Computed values

* zero-bias junction of w-Al0.67Sc0.33N(0001) with Ti-terminated TiN(111) on both sides, 8 cation planes thick, ordered alloy with zigzag chains of the rarer cation, rock-salt TiN strained to fit the film, abrupt single-domain model, with Sc in place of all the outermost cations at its top interface, polarized toward the top interface: LDA on r2SCAN+rVV10 geometries (remark: not checked against measurements; the electrode is strained by up to 5.6%) E_⊥ in the film (normal to the film plane, negative if opposing P) 4.2 MV/cm
* α-alumina [R-3c], defect pair of a substitutional carbon impurity at the aluminum site and a substitutional magnesium impurity at the aluminum site, charge +3, spin 3/2, about C1 symmetry, nucleus: O with 3 Al at 1.87 to 2.01 Å, 2.75 Å from the atom with the most spin: r2SCAN on HSE06 geometries (remark: the ground state is unsure; in a test radical the isotropic part was over 25% off the all-electron value) isotropic part of the ¹⁷O hyperfine tensor -29.5 MHz, anisotropic part b of the ¹⁷O hyperfine interaction (A∥ = a_iso + 2b) -33.3 MHz
* first transition state in the aqueous cleavage of the Si-O bond of Si(CH2NH2)(OH)2-OSiH3 (a cluster model of a low-k film or a silane's monolayer) by H3PO4, 3 further explicit waters, etchant at 1 mol/L, associative path; at this point: Si-O forms: ωB97M-V/SMD//B3LYP-D4 Si-O Wiberg bond order (bond to the leaving group) 0.63, intrinsic atomic orbital (IAO) charge on the Si center 1.79 e, IAO charge on the leaving O -1.03 e, WBI(Si–O, forming) 0.23
* near-interface K interstitial in Si4O5N2/Si(001), 0.3 Å into the Si from interface 2, bonded to 1 H + 2 N + 6 O at charge +1, bonded to 1 H + 2 N + 2 O + 2 Si at charge -1: HSE06 (remark: one site in one model; one charge is only metastable; includes a wider rearrangement of the stack; its depth differs with its charge; this method missed its lab check; includes rebonding) mass-weighted displacement ΔQ between charge states +1 and -1 23.1 amu^½ Å
* a-In–Ga–Zn–O with cation ratio In:Ga:Zn = 3:2:1, O atom (bonded to 1 In and 2 Ga; 3.00 Å from the defect) at interstitial H (charge -1; as a hydroxyl; nearest metals Ga at 2.4 Å, In at 2.5 Å, In at 2.8 Å, In at 3.0 Å and In at 3.6 Å): r2SCAN (remark: such values missed their lab check; a learned potential made the glass; it may ionize in a larger cell; metals trap two of the electrons, and in HSE06 such forms are almost never as stable as charge +1; the sign means little, as η is near 1) nuclear quadrupole coupling constant C_Q of ¹⁷O 4.19 MHz, asymmetry parameter η of the electric field gradient tensor 0.93
* Si(GeH3)(OH)2-GeH3 + H2O2 reaction in water (Si–Ge bond oxidation, cluster model of SiGe), stepwise oxidative pathway, 1 M etchant, 4 added explicit waters: ωB97M-V/C-PCM//B3LYP-D4 (remark: this method missed its lab check) G(reactant complex) − G(separated reactants) at 25 °C 14.3 kJ/mol, G_rel of the Si–O bond-forming, H-transfer transition state TS1 (25 °C, zero at separated reactants) 70.1 kJ/mol, relative Gibbs energy of the intermediate adduct (25 °C, separated reactants taken as zero) 67.7 kJ/mol, Gibbs free energy of TS2 relative to separated reactants (Ge–O formation, Si–Ge cleavage, O–O cleavage and 2 H transfers, 25 °C) 83.3 kJ/mol, relative Gibbs energy of the post-reaction complex (25 °C, separated reactants as zero) -455.7 kJ/mol
* neutral In–As bond hydrolysis in InCl2(H2O)–AsH2 (InAs cluster model) in water, extra explicit H2O: 3, medium: pure water, reaction: hydrolysis: ωB97M-V/SMD//B3LYP-D4 (remark: this method missed its lab check; includes the metal's uptake of water; the metal may hold too few waters) relative Gibbs energy of the post-reaction complex (25 °C, separated reactants as zero) 41.2 kJ/mol
* gaseous WHCl2, name: dichlorohydridotungsten: G0W0@ωB97X-D3(BJ)//ωB97X-D3(BJ) (remark: not checked against measurements) electron binding energy of occupied level 7, numbered downward from the highest with degenerate levels taken together 13.3 eV, electron binding energy of occupied level 8, numbered downward from the highest with degenerate levels taken together 13.6 eV, electron binding energy of occupied level 9, numbered downward from the highest with degenerate levels taken together 14.3 eV, electron binding energy of occupied level 10, numbered downward from the highest with degenerate levels taken together 25.0 eV
* wurtzite gallium nitride, defect pair of a substitutional zinc impurity at the gallium site and a vacancy on the gallium sublattice, N↑ − N↓ equivalent to 2 μB at q = 0 and 3 μB at q = -1, higher-lying local minimum at q = 0: r2SCAN (remark: the same atoms are lower as another defect; may be a broken-symmetry spin state; the spin is unsure; such values missed their lab check) E_rel (q = 0, from the q = -1 geometry) 0.31 eV, electron–phonon coupling strength (Huang–Rhys factor) in charge state 0, from the geometry of charge state -1 7.1, effective vibrational quantum ħΩ at charge 0 along the generalized coordinate Q between charge states 0 and -1 30 meV, E_rel (q = -1, from the q = 0 geometry) 0.32 eV, electron–phonon coupling strength (Huang–Rhys factor) in charge state -1, from the geometry of charge state 0 7.3, effective vibrational quantum ħΩ at charge -1 along the generalized coordinate Q between charge states 0 and -1 31 meV
* amorphous gallium zinc oxide with an atomic Ga:Zn ratio of 5:1, O atom (neighbours Ga at 1.86 Å (which has 4 O), Ga at 1.89 Å (4 O), Ga at 1.98 Å (4 O); 1.81 Å from the defect) at an O vacancy (charge +2; the missing O was bonded to 3 Ga; nearest metals Ga at 1.8 Å, Ga at 2.4 Å, Ga at 2.6 Å, Ga at 2.9 Å and Ga at 3.3 Å): LAK with a full core hole on r2SCAN geometries (remark: such values missed their lab check; a learned potential made the glass; includes a lasting rearrangement of the glass) O K-edge onset energy relative to that of the same atom in the defect-free cell -0.28 eV, defect-induced shift of the same atom's O K-edge absorption centroid -0.41 eV
* the reaction Ru(C2H5)Cp(CO)2* → Ru(C2H5)Cp(CO)* + CO* on Ru(10-15) precovered with 4.1 C2H5 per nm², 1.69 nm² cell: harmonic transition-state theory on rev-vdW-DF2 (remark: this method missed its lab check on clean surfaces' barriers; any barrier to entering the layer is left out; may be too fast, as any rise to the separated fragments isn't counted) log10 of the probability of reaction per impinging gas molecule at 300 °C, provided the layer does not block it 0.0
* monoclinic hafnium oxide [P21/c], defect pair of a substitutional fluorine impurity at the oxygen site and a substitutional titanium impurity at the hafnium site, charge 0, spin 1/2, on the O site with 3 Hf at a mean 2.08 Å, about C1 symmetry, nucleus: Hf with 7 O at 2.04 to 2.25 Å, 3.32 Å from the atom with the most spin: r2SCAN on HSE06 geometries (remark: hardly checked against measurements for such a metal; the isotropic part lacks core polarization) ¹⁷⁷Hf isotropic hyperfine parameter a_iso 6.81 MHz, dipolar ¹⁷⁷Hf hyperfine coupling constant T (A∥ = a_iso + 2T) 0.22 MHz